Calculated properties

1. clean Ge(100)-p(2×2) with buckled dimers, I atom (bonded to Ge of the surface) of reacted HI (split into I (on Ge) and H (on Ge)), at a coverage of 0.78/nm²: r²SCAN ΔSCF on r²SCAN+rVV10 geometries (remark: its lab check passed, but had no case like this; other products may be lower) I 3d5/2 binding energy (referenced to the vacuum level of the adsorbate-free surface, calibrated to one measured line) 623.97 eV
2. amorphous indium gallium zinc oxide with an atomic ratio of In:Ga:Zn = 1:3:6, O atom (bonded to 1 Ga and 3 Zn at 1.90 to 2.22 Å), pristine structure from quench run 7: r²SCAN (remark: such values missed their lab check; a learned potential made the glass) oxygen-17 quadrupolar coupling C_Q -3.09 MHz, quadrupole asymmetry parameter η 0.72
3. Ga-for-Ta substitution in amorphous Ta50Si20N30, averaged over sites: PBEsol on r²SCAN geometries (remark: not checked against measurements; a learned potential made the glass; some hops end in hardly any well; only 2 sites gave a value; sites were chosen for an easy hop of the host's atom) migration energy for exchange with a neighbouring Ta vacancy 0.80 eV, activation energy of the vacancy hop relative to that of Ta itself (difference in barriers minus vacancy binding) -1.28 eV
4. wurtzite GaN (P63mc), B on Ga's site next to interstitial N, charge +3, atom: B with 3 N at 1.45 to 1.47 Å, part of the defect: HSE06 ΔSCF on r²SCAN geometries (remark: such values missed their lab check, which had only other elements) B 1s core-level binding energy shift relative to substitutional B on the Ga site in charge state 0 1.05 eV